Calculated properties

The point defect Vac_P× in YCo₂P₂ in P3̄m1, no. 164 (30-atom supercell, elemental reference states) was studied in DFT (LDA) (remark: doubtful: it includes the strain energy of another functional's geometry), where its energy of formation equals 4.8 eV.
Within r2SCAN+SOC, the (001) surface of TiPd4 in I4/m (3.8 Å film) is found to have an E_vac − E_F of 4.6 eV.
Ti2Ni2Ga in P4/mbm was studied in DFT-HSE06, where its density of states within about 0.2 eV of the Fermi energy equals 0.378 states/eV per atom.
The point defect Ga_Mg in MgO₂ in Pa3̄, no. 205 (1 out of 16) was studied in DFT-PBEsol, where its total spin moment m_s of the cell equals 1 Bohr magnetons and its highest spin magnetic moment among all atomic sites equals 0.062 Bohr magnetons.
Within r2SCANh, S substituting for O (next to 3 Cd and 1 Zn) in Cd2ZnO3 in Imm2 (16.7% S) (remark: doubtful: differences from other cells or methods may come from unequal k-meshes, smearings or other settings) is found to have a calculated maximum gap around the Fermi energy of 1.103 eV and a calculated occupied-unoccupied gap of 1.103 eV.
A (0 1 0) slab of LuNi in Pnma, no. 62 (6.0 Å thin film) was studied in DFT-HSE06, where its calculated bandgap equals 0.0 eV.
Within PET-OMat-S (machine-learned potential), the point defect Co_Pd in TiPdTe₄ in P3̄m1, no. 164 (1 out of 4) (remark: doubtful: it includes the strain energy of another functional's geometry) is found to have an energy of substitution of 0.1 eV.
Within DFT-HSE06, the point defect Vac_Sc× in Sc₂HfN₂ in R3̄m, no. 166 (cell size N_atoms = 35) is found to have a density of states within about 0.4 eV of the Fermi energy of 0.382 states/eV per atom.